Within DFT-r2SCAN, K2CoO3 in Cmcm is found to have a mass per unit volume of 2.86 g/cc and a cohesive energy (E_coh) of 3.96 eV per atom.
Be₁₃C₅N₂ in No. 58 was studied in DFT-r2SCAN, where its mass per unit volume equals 2.52 g/cc, its energy relative to competing phases equals 34 meV/atom and its cohesive energy (E_coh) equals 5.34 eV per atom.
Within LDA against the same mixture relaxed again, HfO₆Ti₂ in No. 70 (compare: mixture) is found to have a ΔE_LDA vs. competing-phase mixture of 46 meV/atom.
Within DFT-r2SCAN, CeP₂Ru₂ in No. 139 is found to have an average volume per atom of 16 Å^3/atom.
Within GW (G0W0 from r²SCAN), ordered Ac₂Te₀.₅Se₀.₅S₂ in No. 10 (start: r²SCAN) is found to have a theoretical energy gap of 3.6 eV.
ordered GeSe₀.₈S₀.₂ in No. 12 was studied in HSEsol, where its mass per unit volume equals 5.62 g/cc and its energy relative to competing phases equals 81 meV/atom.
Within r²SCAN+rVV10, BaBi₁₇Mg₁₈Na₁₇Rh in No. 8 (remark: the magnetic order is undecided) is found to have a magnetization M of 0.0 μB per atom.
BiF₇Sb in No. 1 was studied in DFT-HSE06, where its theoretical minimum direct band gap equals 5.05 eV, its theoretical band gap with SOC equals 4.44 eV, its mass per unit volume equals 4.77 g/cc and its energy relative to competing phases equals -3 meV/atom.
Within DFT-r2SCAN, LaVC2 in Pnma is found to have a magnetization M of 0.0 μB per atom.
The (001) facet of B₂Co₂La in No. 139 (ISPIN = 1) was studied in DFT-r2SCAN, where its surface energy equals 1.6 J m⁻².
F₂N₈Y₆Zr₃ in No. 2 was studied in r²SCAN+rVV10, where its B_0 equals 154 GPa.
Within DFT-r2SCAN, AsK in No. 19 is found to have a formation enthalpy of -0.6 eV per atom. Measurements on AsK (P212121) find a formation enthalpy of -102.9 kJ/mol (298 K).
Within r²SCAN+D4, ordered GeTe₀.₅S₀.₅ in No. 26 is found to have a formation enthalpy of -0.1 eV per atom.
Within DFT-r2SCAN, Cd₈OTe₃₁Zn₂₄ in No. 160 is found to have a G-modulus of 21 GPa and a Young's modulus of 56 GPa.
Within r²SCAN+U, SrMoO₃ (strontium molybdate(IV)) in No. 12 is found to have an average volume per atom of 13 Å^3/atom.
NaO₃RbTe in No. 14 was studied in DFT-HSE06, where its theoretical energy gap equals 4.8 eV.
Within DFT-r2SCAN, the (110) facet of Ge₁₅O₄₈RuTi₈ in No. 1 is found to have a surface energy of 0.7 J m⁻².
Ca₁₂Al₁₄O₃₃ (C12A7) in No. 82 was studied in DFT-r2SCAN, where its formation enthalpy equals -3.3 eV per atom. Measurements on Ca12Al14O33 (I-43d) find a formation enthalpy of -19414 kJ/mol (298 K).
The (20-21) facet of moissanite-6H (silicon carbide) was studied in r²SCAN+rVV10 (remark: may be polar), where its surface energy equals 3.8 J m⁻². As measured, SiC (phase not stated) has a mean surface energy of 2.8 J/m² (ceramic).
BaK₂O₂ in No. 166 was studied in r²SCAN+D4, where its theoretical minimum direct band gap equals 1.85 eV.
Within DFT-r2SCAN, the (311) surface of rock-salt ThN in Fm-3m is found to have a surface energy of 1.5 J m⁻².
Within DFT-r2SCAN, the (11-20) surface of NaY2Al7C7 in R3m is found to have a surface energy of 2.0 J m⁻².
Ba₄O₉Ti₂ in No. 129 was studied in r²SCAN+rVV10, where its average volume per atom equals 15 Å^3/atom.
Within DFT-r2SCAN, BPt₂₄Sc₈ in No. 186 is found to have a G-modulus of 84 GPa and a Young's modulus of 222 GPa.